Simulation summary

Compound; Case; Method; Remark; Result
free-standing HfO₂ slab (parent phase: monoclinic P21/c, orientation: (1̄11), cation layers: 5); adsorbate density 4 H₂O/44 Å² on each face; r2SCAN+rVV10; "not checked against measurements; some molecules are loosely bound and turn easily; sensitive to the arrangement of H; the k-mesh can miss a band edge"; "ionisation energy on the higher-vacuum-level side 5.50 eV; ionisation potential referenced to the lower of the two faces' vacuum levels 5.44 eV; electron affinity of the surface with the higher vacuum level 0.84 eV; χ (surface with lower E_vac) 0.77 eV; computed band gap Eg (counting any surface states) 4.67 eV"
free-standing (100) slab of antipolar orthorhombic (Pbca) Hf₀.₅Zr₀.₅O₂ with 6 cation layers; indexed on a 10.0 × 5.2 × 5.1 Å cell, Hf and Zr in alternate planes, in-plane lattice relaxed, with areas as cut, bare; one-shot HSE06 on r2SCAN+rVV10 orbitals and geometries; "not checked against measurements; the k-mesh can miss a band edge"; "ionisation energy (mean of both faces) 8.20 eV; electron affinity averaged over both surfaces 2.88 eV; computed band gap Eg (counting any surface states) 5.31 eV"